Calculated properties

Q: What does r2SCAN give for an H atom (neighbours Ga at 1.55 Å (which has 3 O); nearest O at 2.60 and 2.66 Å) at an O vacancy holding one H (charge -1; as H on metal; the missing O was bonded to 1 Ga and 2 Zn; nearest metals Ga at 1.6 Å, Zn at 2.4 Å, Zn at 2.8 Å, Zn at 3.3 Å and Ga at 3.3 Å) in low-density amorphous InGaZnO4 (5.53 g/cm³) (remark: such values missed their lab check, which had only other elements; a learned potential made the glass; metals trap two of the electrons, and in HSE06 such forms are almost never as stable as charge +1)?
A: The nuclear quadrupole coupling constant C_Q of ²H is 0.077 MHz and the EFG asymmetry parameter η is 0.08.